DFT results

ordered Ba0.5Sr0.5TiO3 (space group P4mm, no. 99), (110) biaxial strain, ε = +1%; rigid-ion Morse (force field) (remark: doubtful); strain energy per atom 2.646 meV/atom; avg. in-plane stress (+ = tension) 3.360 GPa
Sb2S3 (space group R-3m, no. 166), (0001) biaxial strain, ε = -1%; rVV10; strain energy per atom 1.627 meV/atom; avg. in-plane stress (+ = tension) -1.046 GPa
ordered Sn0.5Ge0.5O2 (space group Cmmm, no. 65), (001) biaxial strain, ε = -2%; rigid-ion Morse (force field); strain energy per atom 13.25 meV/atom; avg. in-plane stress (+ = tension) -10.24 GPa
Cs2NaAlCl6 (space group Fm-3m, no. 225), (001) biaxial strain, ε = -1%; SevenNet-l3i5 (machine-learned potential); strain energy per atom 0.650 meV/atom; avg. in-plane stress (+ = tension) -0.372 GPa
ordered ZnS0.5Se0.5 (space group P3m1, no. 156), (0001) biaxial strain, ε = -1.2%; MACE-MPA-0 (machine-learned potential); strain energy per atom 2.638 meV/atom; avg. in-plane stress (+ = tension) -1.633 GPa
W2MoS6 (space group P3m1, no. 156), (0001) biaxial strain, ε = +3%; GFN1-xTB (tight binding) (remark: doubtful: it relaxed to a cell whose proportions differ from the given one's by over 8%); strain energy per atom 20.39 meV/atom; avg. in-plane stress (+ = tension) 6.079 GPa
NbW3S7Se (space group Pm), +2% biaxial strain in the (001) plane, other dimensions held; GFN1-xTB (tight binding); strain energy per atom 8.753 meV/atom; avg. in-plane stress (+ = tension) 3.769 GPa
Ga3NO3 (space group P63/m, no. 176), +2.4% biaxial strain parallel to (10-10), zero out-of-plane strain; PBEsol; strain energy per atom 13.76 meV/atom; avg. in-plane stress (+ = tension) 7.035 GPa
AgCu5Sn2 (space group Pmm2), +0.8% biaxial strain in the (001) plane; PBEsol (remark: doubtful: the k-mesh, or the interpolation on it, may be too coarse); strain energy per atom 0.833 meV/atom
InN, (0001) biaxial strain, ε = +2%; GFN1-xTB (tight binding); strain energy per atom 5.606 meV/atom; avg. in-plane stress (+ = tension) 2.526 GPa
Mg3Sb2 (space group P-3m1), -2% biaxial strain in the (10-10) plane; SevenNet-0+D3(BJ) (machine-learned potential); strain energy per atom 3.730 meV/atom; avg. in-plane stress (+ = tension) -1.213 GPa
HfPtSe3Te (space group P3m1, no. 156), (0001) biaxial strain, ε = -1%; optB88-vdW; strain energy per atom 2.285 meV/atom; avg. in-plane stress (+ = tension) -1.362 GPa
rocksalt AgCl, (111) biaxial strain, ε = +0.8%; PBEsol; strain energy per atom 0.176 meV/atom; avg. in-plane stress (+ = tension) 0.204 GPa
BaHf2O5 (space group C2/m, no. 12), +2.25% [010] uniaxial strain, lateral dimensions fixed; MACE-MPA-0 (machine-learned potential); strain energy per atom 6.241 meV/atom; σ (uniaxial, tension positive) 5.682 GPa
cubic CaTiO3 (space group Pm-3m), +1% biaxial strain in the (001) plane; PBE; strain energy per atom 2.523 meV/atom; avg. in-plane stress (+ = tension) 3.577 GPa
Sc2AlIn3N6 (space group P1, no. 1), (010) biaxial strain, ε = +0.75%; CHGNet 0.3.0 (machine-learned potential); strain energy per atom 0.691 meV/atom; avg. in-plane stress (+ = tension) 0.984 GPa
Li2HfMoO6 (space group R3, no. 146), (0001) biaxial strain, ε = -1.6%; PBEsol; strain energy per atom 5.798 meV/atom; avg. in-plane stress (+ = tension) -5.099 GPa
PdNiSi2 (space group Pmm2, no. 25), under uniaxial strain of -2.25% in the [001] direction; PET-OMat-S (machine-learned potential) (remark: doubtful); strain energy per atom 4.583 meV/atom; σ (uniaxial, tension positive) -5.398 GPa
4H-SiC, +1% biaxial strain parallel to (0001), zero out-of-plane strain; PET-OMAD-S (machine-learned potential); strain energy per atom 3.699 meV/atom; avg. in-plane stress (+ = tension) 5.606 GPa
rhombohedral Al4C3 (space group R-3m), +3.6% biaxial strain in the (11-20) plane; SevenNet-l3i5 (machine-learned potential); strain energy per atom 30.63 meV/atom; avg. in-plane stress (+ = tension) 11.34 GPa
TaMo2ReS8 (space group Pmm2, no. 25), (010) biaxial strain, ε = -1%; rev-vdW-DF2; strain energy per atom 3.305 meV/atom; avg. in-plane stress (+ = tension) -2.810 GPa
cubic perovskite BaTiO3, -3% biaxial strain parallel to (111), zero out-of-plane strain; PBEsol; strain energy per atom 34.87 meV/atom; avg. in-plane stress (+ = tension) -15.80 GPa
TlTi5S8 (space group C2/m, no. 12), (001) biaxial strain, ε = +2.4%; r2SCAN; strain energy per atom 5.894 meV/atom; avg. in-plane stress (+ = tension) 2.305 GPa
HfZrCN (space group P21/m, no. 11), applied [100]–[010] shear of +1.12%; MACE-MPA-0 (machine-learned potential); strain energy per atom 0.850 meV/atom; σ_shear 1.981 GPa
Co3NiSi8 (space group Pmmm, no. 47), under uniaxial strain of +3% in the [100] direction; PET-OMat-S (machine-learned potential); strain energy per atom 6.056 meV/atom; σ (uniaxial, tension positive) 5.214 GPa
HfCo4Al8 (space group I4/mmm, no. 139), (110) biaxial strain, ε = +1.5%; MACE-MPA-0 (machine-learned potential); strain energy per atom 5.371 meV/atom; avg. in-plane stress (+ = tension) 4.060 GPa
InSb (space group Immm, no. 71), (100) biaxial strain, ε = -0.5%; PET-OMAD-S (machine-learned potential); strain energy per atom 0.380 meV/atom; avg. in-plane stress (+ = tension) -0.460 GPa
TaMo2 (space group Fmmm, no. 69), (001) biaxial strain, ε = -0.75%; EAM (force field); strain energy per atom 2.335 meV/atom; avg. in-plane stress (+ = tension) -3.111 GPa
MgMn6Sn6 (space group P6/mmm, no. 191), (0001) biaxial strain, ε = -1%; MACE-MPA-0 (machine-learned potential); strain energy per atom 1.884 meV/atom; avg. in-plane stress (+ = tension) -1.705 GPa
ordered Hf0.25Zr0.5Ti0.25O2 (space group Pm, no. 6), (010) biaxial strain, ε = -1.5%; PBE; strain energy per atom 5.674 meV/atom; avg. in-plane stress (+ = tension) -5.081 GPa
Zr5C2N3 (space group R-3m, no. 166), -2.25% biaxial strain parallel to (0001), zero out-of-plane strain; PET-MAD-S 1.6 (machine-learned potential); strain energy per atom 21.44 meV/atom; avg. in-plane stress (+ = tension) -12.69 GPa
ordered Ga0.75Al0.25P (space group Cm, no. 8), (010) biaxial strain, ε = +2%; SevenNet-0 (machine-learned potential); strain energy per atom 6.389 meV/atom; avg. in-plane stress (+ = tension) 2.485 GPa